## triclinic Au2SbAsS4 (P1, no. 1)
r2SCAN meta-GGA results
average electron effective mass: 0.42 m₀

## rhombohedral CdK2RbCsAs2 (R3m, no. 160)
SCAN+rVV10 results
average electron effective mass: 0.27 m₀

## hexagonal InCaAsO (P63mc, no. 186)
r²SCAN+D3(BJ)-ATM results
average electron effective mass: 0.18 m₀

## Sc2In2Al3N7 (R3m)
r²SCAN+D3(BJ)-ATM results
average electron effective mass: 0.59 m₀

## tetragonal ScK2BO4 (I-4, no. 82)
AM05 results
average electron effective mass: 0.50 m₀

## Zr2Sn3S10 (P-3m1)
rVV10 results
average electron effective mass: 0.61 m₀

## Na3LiSr2Se4 (Cm)
r²SCAN+rVV10 results
average electron effective mass: 0.25 m₀

## CaCdZn2S4 (Amm2)
r2SCAN meta-GGA results
average electron effective mass: 0.20 m₀

## triclinic Zn2LiNa3Ge2Se8 (P1, no. 1)
r2SCAN meta-GGA results
average electron effective mass: 0.34 m₀

## orthorhombic Al2Ga2InP5 (Imm2, no. 44)
MGGAC results
remark: doubtful
average electron effective mass: 0.39 m₀

## monoclinic TiSiN2O (Cc, no. 9)
MVS results
remark: doubtful
average electron effective mass: 6.17 m₀

## monoclinic K2H2Se (C2/c, no. 15)
DFT-LDA results
average electron effective mass: 0.60 m₀

## orthorhombic ZnMgGeO4 (Imma, no. 74)
r²SCAN+D3(BJ)-ATM results
average electron effective mass: 0.30 m₀

## orthorhombic GaNbO4 (gallium orthoniobate) (Pnc2, no. 30)
DFT-LDA results
remark: doubtful
average electron effective mass: 1.42 m₀

## rhombohedral BaGe2I6 (R-3m, no. 166)
r²SCAN+rVV10 results
average electron effective mass: 0.35 m₀

## Cs2Sr2PBi (P4mm)
WC results
average electron effective mass: 0.18 m₀

## tetragonal MgCaS2 (P4/mmm, no. 123)
GLLB-SC results
remark: doubtful
average electron effective mass: 0.39 m₀

## tetragonal BiSbOS2 (P4/nmm, no. 129)
rSCAN results
average electron effective mass: 0.11 m₀

## cubic IrTiP (F-43m, no. 216)
MGGAC results
average electron effective mass: 0.59 m₀

## Ga6As5Sb (P3m1)
LAK results
average electron effective mass: 0.08 m₀

## trigonal SnTiZrS6 (P3m1, no. 156)
r²SCAN+D3(BJ) results
remark: doubtful
average electron effective mass: 0.97 m₀

## hexagonal MoWS2Se2 (P-6m2, no. 187)
SCAN results
average electron effective mass: 0.40 m₀

## Ba2SrPbTe3S (Pm)
r2SCAN meta-GGA results
remark: doubtful
average electron effective mass: 0.45 m₀

## Pd2SiGeS6 (Cm)
TASK results
average electron effective mass: 0.65 m₀